DFT results

SiO2 on Si0.5Ge0.5(001) pseudomorphic to Si, Si atom (bonded to 1 H at 1.67 Å, 1 O at 1.70 Å, 2 Si at 2.31 to 2.32 Å and 1 Ge at 2.36 Å; bonded to the added H; 2.5 Å into the Si0.5Ge0.5 from the interface) at interstitial H (charge -1; 3.3 Å into the Si0.5Ge0.5 from the interface) in a stack
functional: HSE06 ΔSCF
remark: atoms' shifts narrowly missed their lab check; one small model of the interface; the alloy is an ordered stand-in; the frozen core made Si's shifts 12% too large in test molecules
ΔBE(Si 2p) vs. the interior average of defect-free Si0.5Ge0.5: -0.50 eV